Simulation summary

AgCaYF6 (P3) by WC -> CBM effective mass 0.65 m₀
Mg3ZnS2Te2 (C2) by DFT-PBEsol -> CBM effective mass 0.18 m₀
ScAuF4 (P4/mmm) by WC -> CBM effective mass 0.59 m₀
Rb4H3Cl (Pm-3m) by DFT (r2SCAN) -> CBM effective mass 0.51 m₀
In4NPSbAs (I-4) by hybrid DFT (HSE06) (remark: doubtful: the gap is so narrow that the bands may be inverted) -> CBM effective mass 0.03 m₀
Au2CdI4 (P-42m) by DFT-PBEsol -> CBM effective mass 0.15 m₀
magnesium metagermanate (R32) by DFT (LDA) -> CBM effective mass 0.32 m₀
CdHg3STe3 (Amm2) by HISS -> CBM effective mass 0.05 m₀
KHI2 (P63/mmc) by r²SCAN+D3(BJ) -> CBM effective mass 0.60 m₀
CsIrSe2 (R-3m) by DFT-PBEsol -> CBM effective mass 0.29 m₀
RbScMnCl6 (P312) by r²SCAN+rVV10 (remark: doubtful) -> CBM effective mass 4.03 m₀
SnC2N4 (Pn-3m) by GLLB-SC -> CBM effective mass 1.19 m₀
ordered Mo0.5W0.5Te2 (P-6m2), superlattice, 1/1 stacking by rVV10 -> CBM effective mass 0.51 m₀
Y3BiS4Se2 (Pm) by r²SCAN+D3(BJ) -> CBM effective mass 0.72 m₀
CaAg2SnSe4 (I-4) by hybrid DFT (HSE06) -> CBM effective mass 0.18 m₀
RaAgSF (P4/nmm) by SCAN -> CBM effective mass 0.30 m₀